Computed values

amorphous 1:4:1 indium-gallium-zinc oxide, O atom (bonded to 2 Ga and 1 Zn; 3.11 Å from the defect) at an O vacancy (charge 0; the missing O was bonded to 3 Ga and 1 Zn; nearest metals Ga at 1.4 Å, Ga at 1.8 Å, Ga at 2.4 Å, Zn at 2.5 Å and Ga at 3.7 Å) by LAK on r²SCAN geometries (remark: such values missed their lab check; a learned potential made the glass) -> quadrupole coupling C_Q of ¹⁷O 3.91 MHz
amorphous In-Zn oxide (In:Zn = 1:2), O atom (bonded to 1 In and 3 Zn; 3.16 Å from the defect) at an O vacancy holding one H (charge -1; as H on metal; the missing O was bonded to 4 Zn; nearest metals Zn at 1.6 Å, Zn at 1.6 Å, Zn at 1.8 Å, Zn at 2.1 Å and Zn at 3.3 Å) by LAK on r²SCAN geometries (remark: such values missed their lab check; a learned potential made the glass; it may ionize in a larger cell; metals trap two of the electrons, and in HSE06 such forms are almost never as stable as charge +1) -> quadrupole coupling C_Q of ¹⁷O -1.53 MHz
amorphous In-Ga-Zn oxide (In:Ga:Zn = 2:3:1), O atom (bonded to 2 In, 1 Ga and 1 Zn; 2.76 Å from the defect) at an O vacancy with one H 6.0 Å away (charge -1; as H on metal; the missing O was bonded to 1 In and 2 Ga; the metals nearest to the vacant site are In at 2.0 Å, Zn at 2.3 Å, Ga at 2.5 Å, Ga at 3.0 Å and In at 3.1 Å) by HSE06 on r²SCAN geometries (remark: such values missed their lab check; a learned potential made the glass; it may ionize in a larger cell; metals trap two of the electrons, and in HSE06 such forms are almost never as stable as charge +1) -> quadrupole coupling C_Q of ¹⁷O 3.23 MHz
amorphous indium-gallium oxide (2:1 In:Ga), O atom (bonded to 3 In and 1 Ga; 2.96 Å from the defect) at an O vacancy holding one H (charge +1; as H on metal; the missing O was bonded to 4 In; nearest metals In at 2.0 Å, In at 2.2 Å, In at 2.3 Å, In at 2.6 Å and In at 3.6 Å) by HSE06 on r²SCAN geometries (remark: such values missed their lab check; a learned potential made the glass) -> quadrupole coupling C_Q of ¹⁷O 2.10 MHz
amorphous gallium-zinc oxide (2:1 Ga:Zn), O atom (neighbours Ga at 1.84 Å (which has 4 O), Ga at 1.88 Å (3 O), Zn at 1.94 Å (4 O); 2.94 Å from the defect) at an O vacancy (charge 0; the missing O was bonded to 3 Ga; nearest metals Ga at 1.4 Å, Ga at 1.9 Å, Ga at 2.7 Å, Zn at 3.2 Å and Ga at 3.5 Å) by LAK on r²SCAN geometries (remark: such values missed their lab check; a learned potential made the glass) -> quadrupole coupling C_Q of ¹⁷O 4.40 MHz, field-gradient asymmetry η 0.33
amorphous gallium-zinc oxide (1:1 Ga:Zn), O atom (bonded to 2 Ga and 1 Zn at 1.82 to 1.97 Å), defect-free, quenched sample 8 by r²SCAN (remark: such values missed their lab check; a learned potential made the glass) -> quadrupole coupling C_Q of ¹⁷O 5.69 MHz, field-gradient asymmetry η 0.57
amorphous indium-zinc oxide (2:1 In:Zn), O atom (bonded to 4 In and 1 Zn; to 3 In and 1 Zn without the defect; 3.01 Å from the defect) at an O vacancy holding one H (charge +1; as H on metal; the missing O was bonded to 2 In and 1 Zn; nearest metals Zn at 1.8 Å, In at 2.1 Å, In at 2.6 Å, In at 3.7 Å and Zn at 3.8 Å) by HSE06 on r²SCAN geometries (remark: such values missed their lab check; a learned potential made the glass; includes a lasting rearrangement of the glass; the sign means little, as η is near 1) -> quadrupole coupling C_Q of ¹⁷O 1.40 MHz
amorphous Ga-Zn oxide (Ga:Zn = 1:2), O atom (bonded to 1 Ga and 2 Zn at 1.84 to 1.90 Å), defect-free, quenched sample 5 by r²SCAN (remark: such values missed their lab check; a learned potential made the glass) -> quadrupole coupling C_Q of ¹⁷O 3.93 MHz, field-gradient asymmetry η 0.48
amorphous In-Ga-Zn oxide (In:Ga:Zn = 2:1:3), O atom (bonded to 2 In, 1 Ga and 1 Zn; 2.86 Å from the defect) at interstitial H (charge +1; as a hydroxyl; nearest metals Zn at 2.4 Å, Ga at 2.4 Å, In at 2.4 Å, Zn at 2.6 Å and In at 2.7 Å) by HSE06 on r²SCAN geometries (remark: such values missed their lab check; a learned potential made the glass; includes a lasting rearrangement of the glass) -> quadrupole coupling C_Q of ¹⁷O 3.54 MHz
amorphous In-Zn oxide (In:Zn = 5:1), O atom (bonded to 4 In; 3.52 Å from the defect) at an O vacancy holding one H (charge -1; as H on metal; the missing O was bonded to 3 In; nearest metals In at 1.7 Å, In at 1.9 Å, In at 2.3 Å, Zn at 3.0 Å and In at 3.8 Å) by LAK on r²SCAN geometries (remark: such values missed their lab check; a learned potential made the glass; it may ionize in a larger cell; metals trap two of the electrons, and in HSE06 such forms are almost never as stable as charge +1) -> quadrupole coupling C_Q of ¹⁷O -1.94 MHz
amorphous In-Ga oxide (In:Ga = 1:5), O atom (bonded to 1 In and 2 Ga; 2.87 Å from the defect) at an O vacancy (charge +2; the missing O was bonded to 3 Ga; nearest metals Ga at 2.1 Å, Ga at 2.3 Å, Ga at 2.7 Å, Ga at 2.7 Å and Ga at 3.8 Å) by HSE06 on r²SCAN geometries (remark: such values missed their lab check; a learned potential made the glass; the sign means little, as η is near 1) -> quadrupole coupling C_Q of ¹⁷O 5.68 MHz
amorphous 10:1:1 indium-gallium-zinc oxide, O atom (neighbours In at 2.12 Å (which has 5 O), In at 2.12 Å (4 O), In at 2.16 Å (5 O); 2.52 Å from the defect) at an O vacancy holding one H (charge +1; as H on metal; the missing O was bonded to 4 In; nearest metals In at 2.1 Å, In at 2.1 Å, In at 2.5 Å, In at 2.9 Å and Zn at 3.7 Å) by LAK on r²SCAN geometries (remark: such values missed their lab check; a learned potential made the glass) -> quadrupole coupling C_Q of ¹⁷O 4.72 MHz, field-gradient asymmetry η 0.46
amorphous gallium-zinc oxide (5:1 Ga:Zn), O atom (bonded to 2 Ga and 1 Zn; 3.69 Å from the defect) at interstitial H (charge +1; as a hydroxyl; nearest metals Ga at 2.3 Å, Ga at 2.4 Å, Ga at 2.6 Å, Zn at 2.6 Å and Ga at 3.1 Å) by r²SCAN (remark: such values missed their lab check; a learned potential made the glass) -> quadrupole coupling C_Q of ¹⁷O 5.20 MHz, field-gradient asymmetry η 0.13
amorphous indium-gallium oxide (1:2 In:Ga), O atom (bonded to 2 In and 1 Ga at 1.95 to 2.23 Å), defect-free, quenched sample 5 by HSE06 on r²SCAN geometries (remark: such values missed their lab check; a learned potential made the glass) -> quadrupole coupling C_Q of ¹⁷O 3.95 MHz
non-crystalline InGaZnO4, O atom (bonded to 2 In, 1 Ga and 1 Zn; to 3 In and 1 Zn without the defect; 3.80 Å from the defect) at an O vacancy with one H 3.5 Å away (charge -1; as H on metal; the missing O was bonded to 3 In and 1 Zn; the metals nearest to the vacant site are Zn at 1.5 Å, Zn at 1.7 Å, Zn at 1.8 Å, Zn at 2.4 Å and Zn at 3.2 Å) by HSE06 on r²SCAN geometries (remark: such values missed their lab check; a learned potential made the glass; metals trap two of the electrons, and in HSE06 such forms are almost never as stable as charge +1; includes a lasting rearrangement of the glass) -> quadrupole coupling C_Q of ¹⁷O 2.55 MHz
amorphous indium-zinc oxide (1:3 In:Zn), O atom (bonded to 1 In and 3 Zn; 2.63 Å from the defect) at two interstitial H from a split H2 (charge 0; as one H on metal and a hydroxyl; the metals nearest to either H are Zn at 1.6 Å, Zn at 2.3 Å, Zn at 2.4 Å, Zn at 2.4 Å and Zn at 2.6 Å) by HSE06 on r²SCAN geometries (remark: such values missed their lab check; a learned potential made the glass; the sign means little, as η is near 1) -> quadrupole coupling C_Q of ¹⁷O -2.08 MHz
amorphous In-Zn oxide (In:Zn = 1:5), O atom (bonded to 1 In and 3 Zn; 2.73 Å from the defect) (the lower in coupling of 2 such) at interstitial H (charge -1; as H on metal; nearest metals Zn at 1.6 Å, Zn at 1.9 Å, Zn at 2.1 Å, Zn at 3.0 Å and Zn at 3.1 Å) by LAK on r²SCAN geometries (remark: such values missed their lab check; a learned potential made the glass; usually not the lowest form at this charge) -> quadrupole coupling C_Q of ¹⁷O 1.92 MHz
amorphous In-Ga-Zn oxide (In:Ga:Zn = 5:1:3), O atom (bonded to 3 In and 1 Zn at 2.00 to 2.37 Å), defect-free, quenched sample 5 by HSE06 on r²SCAN geometries (remark: such values missed their lab check; a learned potential made the glass) -> quadrupole coupling C_Q of ¹⁷O 1.28 MHz